AlB2-type MgB2 (P6/mmm), r2SCAN-optimized geometry | HSE06 | a-axis ρ₀λ figure of merit in the constant-mean-free-path approximation 9.38 ×10⁻¹⁶ Ω m² | c-axis ρ₀λ figure of merit in the constant-mean-free-path approximation 10.6 ×10⁻¹⁶ Ω m² | ρ_0λ from the directionally averaged conductivity in the constant-mean-free-path approximation 9.76 ×10⁻¹⁶ Ω m²
LaRh3 intermetallic (R-3m), r2SCAN-optimized geometry | HSE06 | a-axis ρ₀λ figure of merit in the constant-mean-free-path approximation 11.2 ×10⁻¹⁶ Ω m² | c-axis ρ₀λ figure of merit in the constant-mean-free-path approximation 13.3 ×10⁻¹⁶ Ω m² | ρ_0λ from the directionally averaged conductivity in the constant-mean-free-path approximation 11.8 ×10⁻¹⁶ Ω m²
MgIr3Si7 (R-3c), r2SCAN structure | HSE06 | a-axis ρ₀λ figure of merit in the constant-mean-free-path approximation 26.4 ×10⁻¹⁶ Ω m² | c-axis ρ₀λ figure of merit in the constant-mean-free-path approximation 28.7 ×10⁻¹⁶ Ω m² | ρ_0λ from the directionally averaged conductivity in the constant-mean-free-path approximation 27.1 ×10⁻¹⁶ Ω m²
ZrNi2Si2 (I4/mmm) | LAK (remark: not checked against measurements) | a-axis ρ₀λ figure of merit in the constant-mean-free-path approximation 11.8 ×10⁻¹⁶ Ω m² | c-axis ρ₀λ figure of merit in the constant-mean-free-path approximation 7.24 ×10⁻¹⁶ Ω m² | product of bulk resistivity and electron mean free path, averaged over current directions, with constant mean free path 9.76 ×10⁻¹⁶ Ω m²
Ti2Ni-type Hf2Rh, r2SCAN-optimized geometry | HSE06 | ρ₀λ product (constant mean free path approximation) 22.5 ×10⁻¹⁶ Ω m²
CsC8 (P6/mmm), r2SCAN structure | r²SCAN + spin-orbit coupling | a-axis ρ₀λ figure of merit in the constant-mean-free-path approximation 15.4 ×10⁻¹⁶ Ω m² | c-axis ρ₀λ figure of merit in the constant-mean-free-path approximation 177 ×10⁻¹⁶ Ω m² | ρ_0λ from the directionally averaged conductivity in the constant-mean-free-path approximation 22.1 ×10⁻¹⁶ Ω m²
Cu2ScAl intermetallic (Fm-3m), r2SCAN-optimized geometry | HSE06 | ρ₀λ product (constant mean free path approximation) 13.4 ×10⁻¹⁶ Ω m²
hafnium ruthenium germanide HfRuGe (P-62m), r2SCAN-optimized geometry | r2SCAN | a-axis ρ₀λ figure of merit in the constant-mean-free-path approximation 55.4 ×10⁻¹⁶ Ω m² | c-axis ρ₀λ figure of merit in the constant-mean-free-path approximation 7.14 ×10⁻¹⁶ Ω m² | ρ_0λ from the directionally averaged conductivity in the constant-mean-free-path approximation 17.0 ×10⁻¹⁶ Ω m²
A15 Nb3In, r2SCAN-optimized geometry | HSE06 (remark: the lattice has imaginary phonons at 295 K in one or more functionals) | ρ₀λ product (constant mean free path approximation) 9.03 ×10⁻¹⁶ Ω m²
hafnium boride HfB12 (Fm-3m), r2SCAN-optimized geometry | LAK | ρ₀λ product (constant mean free path approximation) 13.0 ×10⁻¹⁶ Ω m²
YGa2 intermetallic (P6/mmm), r2SCAN-optimized geometry | LAK (remark: the lattice has imaginary phonons at 295 K in one or more functionals) | a-axis ρ₀λ figure of merit in the constant-mean-free-path approximation 14.2 ×10⁻¹⁶ Ω m² | c-axis ρ₀λ figure of merit in the constant-mean-free-path approximation 17.8 ×10⁻¹⁶ Ω m² | ρ_0λ from the directionally averaged conductivity in the constant-mean-free-path approximation 15.2 ×10⁻¹⁶ Ω m²
CrP2 (C2/m), r2SCAN structure, axes b < c < a | PBEsol | ρ_0λ from the directionally averaged conductivity in the constant-mean-free-path approximation 34.4 ×10⁻¹⁶ Ω m²